orthorhombic CaCl$_2$ in Pnnm, #58, (010) surface plane, 19.2 Å thick film by HSE06@PBE → electron affinity 1.99 eV
monoclinic Na$_5$Cl$_3$Br$_2$ in C2/m, #12 by HSE06@PBE → theoretical smallest direct gap 5.804 eV
S1 Sb2 Se1 Te1 in R3m, sheet, 1 layer by PBE+D3(BJ) (remark: doubtful) → electron affinity 4.87 eV
trigonal MgPbLi$_2$P$_2$O$_8$ in P$\bar{3}$, #147, N at the O position (2-fold site), 4.17% N doping by DFT (PBE) → net spin moment of the cell 1 μB, largest spin moment on one atom 0.484 μB